DFT results

compound  space group  case  theory  remark  result
TaWV2S8  P-6m2  neutral H interstitial, 36-atom cell  PBEsol+DMFT  -  largest long-lived d-shell local moment in the paramagnetic state 0.564 Bohr magnetons; largest unscreened (instantaneous) d-shell local moment 1.853 Bohr magnetons
intermetallic V2Ni9Ga  P4/mmm, tetragonal  Si-on-Ga substitution, 1 in every 4 substituted  PBEsol+DMFT  -  largest long-lived d-shell local moment in the paramagnetic state 0.495 Bohr magnetons; largest unscreened (instantaneous) d-shell local moment 1.922 Bohr magnetons
intermetallic Ta5Ru6Pt  Immm, orthorhombic  (001) face, thickness t = 6.3 Å  PBEsol+DMFT  -  largest long-lived d-shell local moment in the paramagnetic state 0.105 Bohr magnetons; largest unscreened (instantaneous) d-shell local moment 1.517 Bohr magnetons; quasiparticle mass enhancement factor m*/mb 1.109
manganese cobalt boride MnCoB2  Pmc21, orthorhombic  (010) face, thickness t = 4.0 Å  PBEsol+DMFT  -  largest long-lived d-shell local moment in the paramagnetic state 3.611 Bohr magnetons; largest unscreened (instantaneous) d-shell local moment 3.758 Bohr magnetons
intermetallic MoIr3Al2  P4/mmm, tetragonal  (101) face, thickness t = 13.8 Å  PBEsol+DMFT  -  largest long-lived d-shell local moment in the paramagnetic state 0.169 Bohr magnetons; largest unscreened (instantaneous) d-shell local moment 1.783 Bohr magnetons; quasiparticle mass enhancement factor m*/mb 1.051
intermetallic CrAl8  I4/mmm, tetragonal  neutral interstitial H atom, cell size N_atoms = 27  PBEsol+DMFT  -  largest long-lived d-shell local moment in the paramagnetic state 2.666 Bohr magnetons; largest unscreened (instantaneous) d-shell local moment 3.132 Bohr magnetons
intermetallic Co2MgAl  I4/mmm, tetragonal  -  PBEsol+DMFT  -  largest long-lived d-shell local moment in the paramagnetic state 0.174 Bohr magnetons; largest unscreened (instantaneous) d-shell local moment 1.330 Bohr magnetons; quasiparticle mass enhancement factor m*/mb 1.493
χ-WCo3  -  Al-on-Co substitution, 1 in every 18 substituted  PBEsol+DMFT  -  largest long-lived d-shell local moment in the paramagnetic state 0.246 Bohr magnetons; largest unscreened (instantaneous) d-shell local moment 1.471 Bohr magnetons
intermetallic Co2PtAl3  P4/mmm, tetragonal  -  PBEsol+DMFT  -  largest long-lived d-shell local moment in the paramagnetic state 0.120 Bohr magnetons; largest unscreened (instantaneous) d-shell local moment 1.317 Bohr magnetons; quasiparticle mass enhancement factor m*/mb 1.271
intermetallic Fe5Pt4Ni  Pmmm, orthorhombic  (110) face, thickness t = 4.3 Å  PBEsol+DMFT  -  largest long-lived d-shell local moment in the paramagnetic state 2.923 Bohr magnetons; largest unscreened (instantaneous) d-shell local moment 3.038 Bohr magnetons
La3RhC4  P-1  -  PBEsol+DMFT  -  largest long-lived d-shell local moment in the paramagnetic state 0.000 Bohr magnetons; largest unscreened (instantaneous) d-shell local moment 1.228 Bohr magnetons; quasiparticle mass enhancement factor m*/mb 1.007
intermetallic Fe4IrAl5  P4/mmm, tetragonal  (110) face, thickness t = 8.2 Å  PBEsol+DMFT  -  largest long-lived d-shell local moment in the paramagnetic state 1.668 Bohr magnetons; largest unscreened (instantaneous) d-shell local moment 2.190 Bohr magnetons; quasiparticle mass enhancement factor m*/mb 2.995
CuPN2  I-42d  Fe substituting for P, 1 in 8  PBEsol+DMFT  -  largest long-lived d-shell local moment in the paramagnetic state 4.103 Bohr magnetons; largest unscreened (instantaneous) d-shell local moment 4.210 Bohr magnetons
lanthanum manganese zinc nitride La2MnZnN  P4/mmm, tetragonal  neutral vacancy on the N sublattice, cell size N_atoms = 30  PBEsol+DMFT  -  largest long-lived d-shell local moment in the paramagnetic state 3.784 Bohr magnetons; largest unscreened (instantaneous) d-shell local moment 3.901 Bohr magnetons
vanadium selenide V2Se3  C2/m, monoclinic  -  PBEsol+DMFT  -  largest long-lived d-shell local moment in the paramagnetic state 0.278 Bohr magnetons; largest unscreened (instantaneous) d-shell local moment 1.873 Bohr magnetons
L12 CrPt3  -  Al-on-Cr substitution, 1 in every 8 substituted  PBEsol+DMFT  -  largest long-lived d-shell local moment in the paramagnetic state 3.645 Bohr magnetons; largest unscreened (instantaneous) d-shell local moment 3.860 Bohr magnetons
titanium chromium aluminum carbide TiCrAlC  P-6m2, hexagonal  (11-20) face, thickness t = 5.8 Å  PBEsol+DMFT  -  largest long-lived d-shell local moment in the paramagnetic state 0.814 Bohr magnetons; largest unscreened (instantaneous) d-shell local moment 2.171 Bohr magnetons; quasiparticle mass enhancement factor m*/mb 1.406
vanadium(IV) oxyfluoride (VOF2)  P21/c, monoclinic  -  PBEsol+DMFT  -  largest long-lived d-shell local moment in the paramagnetic state 1.049 Bohr magnetons; largest unscreened (instantaneous) d-shell local moment 1.554 Bohr magnetons
Cl2 Nb1 Se2  P-1, triclinic  -  PBEsol+DMFT  -  largest long-lived d-shell local moment in the paramagnetic state 0.000 Bohr magnetons; largest unscreened (instantaneous) d-shell local moment 1.579 Bohr magnetons
tin copper chromium selenide SnCuCr4Se8  I-4m2, tetragonal  -  PBEsol+DMFT  -  largest long-lived d-shell local moment in the paramagnetic state 3.290 Bohr magnetons; largest unscreened (instantaneous) d-shell local moment 3.513 Bohr magnetons
FeB2  P63/mmc  (10-10) surface, 9.6 Å film  PBEsol+DMFT  -  largest long-lived d-shell local moment in the paramagnetic state 0.741 Bohr magnetons; largest unscreened (instantaneous) d-shell local moment 1.821 Bohr magnetons; quasiparticle mass enhancement factor m*/mb 1.675
magnesium rhodium bismuth oxide Mg2RhBiO6  R3, rhombohedral  Pt-on-Rh substitution, 1 in every 4 substituted  PBEsol+DMFT  -  largest long-lived d-shell local moment in the paramagnetic state 0.074 Bohr magnetons; largest unscreened (instantaneous) d-shell local moment 1.181 Bohr magnetons
niobium manganese silicide Nb2Mn3Si  P63/mmc, hexagonal  -  PBEsol+DMFT  -  largest long-lived d-shell local moment in the paramagnetic state 1.113 Bohr magnetons; largest unscreened (instantaneous) d-shell local moment 2.261 Bohr magnetons; quasiparticle mass enhancement factor m*/mb 2.289
cubic CaMn7O12  -  -  PBEsol+DMFT  not the ground state  largest long-lived d-shell local moment in the paramagnetic state 3.957 Bohr magnetons; largest unscreened (instantaneous) d-shell local moment 4.037 Bohr magnetons
Ca4Rh3H12  Im-3m  -  PBEsol+DMFT  -  largest long-lived d-shell local moment in the paramagnetic state 0.029 Bohr magnetons; largest unscreened (instantaneous) d-shell local moment 1.036 Bohr magnetons
lanthanum cobalt antimonide LaCoSb2  P4/nmm, tetragonal  (101) face, thickness t = 4.0 Å  PBEsol+DMFT  -  largest long-lived d-shell local moment in the paramagnetic state 0.506 Bohr magnetons; largest unscreened (instantaneous) d-shell local moment 1.498 Bohr magnetons; quasiparticle mass enhancement factor m*/mb 1.546
yttrium manganese carbide YMnC2  P63/mmc, hexagonal  -  PBEsol+DMFT  -  largest long-lived d-shell local moment in the paramagnetic state 1.840 Bohr magnetons; largest unscreened (instantaneous) d-shell local moment 2.572 Bohr magnetons
calcium ruthenium oxide CaRuO4  I41, tetragonal  neutral vacancy on the Ca sublattice, cell size N_atoms = 24  PBEsol+DMFT  -  largest long-lived d-shell local moment in the paramagnetic state 0.931 Bohr magnetons; largest unscreened (instantaneous) d-shell local moment 1.820 Bohr magnetons
thallium nickel gallium fluoride TlNiGaF6  P312, trigonal  -  PBEsol+DMFT  -  largest long-lived d-shell local moment in the paramagnetic state 1.932 Bohr magnetons; largest unscreened (instantaneous) d-shell local moment 1.949 Bohr magnetons
Fe3Ge  Fm-3m  (110) surface, 4.0 Å film  PBEsol+DMFT  -  largest long-lived d-shell local moment in the paramagnetic state 2.603 Bohr magnetons; largest unscreened (instantaneous) d-shell local moment 2.793 Bohr magnetons
calcium rhodium silver nitride Ca2RhAgN  P4/mmm, tetragonal  neutral vacancy on the Ag sublattice, cell size N_atoms = 30  PBEsol+DMFT  -  largest long-lived d-shell local moment in the paramagnetic state 0.070 Bohr magnetons; largest unscreened (instantaneous) d-shell local moment 1.161 Bohr magnetons
intermetallic W2Mo2Co  Cm, monoclinic  (010) face, thickness t = 7.8 Å  PBEsol+DMFT  -  largest long-lived d-shell local moment in the paramagnetic state 0.876 Bohr magnetons; largest unscreened (instantaneous) d-shell local moment 1.823 Bohr magnetons; quasiparticle mass enhancement factor m*/mb 1.659